Computed values

bare (0001) β-Si3N4, O atom (bonded to C and Si; one of 2 alike) of intact adsorbed Si(OEt)4, 0.67 nm⁻² coverage by HSE06 ΔSCF on r2SCAN+rVV10 geometries (remark: not checked against measurements; the surface is metastable, as it has a lower form; partly dissociated, with a bond stretched by over 18%) => O 1s core-level shift relative to O bonded to C and Si in gas-phase TEOS 0.23 eV
SnF4(001), reaction SnBr* + 3 F* → Sn vacancy + SnF3Br(g) at a top Sn atom (originally bonded to 6 F), 1.65 nm² cell by ωB97M-V//r2SCAN+rVV10 (remark: not checked against measurements) => energy to desorb the etch product 4.22 eV
decomposition step of surface-bound cyclic C(CH2CH3)CH2CH2CH2CH to cyclic C(CH2CH3)CH2CH2CHCH plus adsorbed H on Al/Ru-terminated RuAl(110) by rev-vdW-DF2 (remark: this method missed its lab check) => activation energy from the adsorbed reactant 0.33 eV, TS energy vs. gas-phase reactant -1.11 eV
the gas-phase dissociative electron attachment e⁻ + BMe2Ph → BMe2⁻ + Ph by PBE0-D3(BJ)//ωB97X-D3(BJ) (remark: not checked against measurements) => thermochemical threshold at 0 K 4.93 eV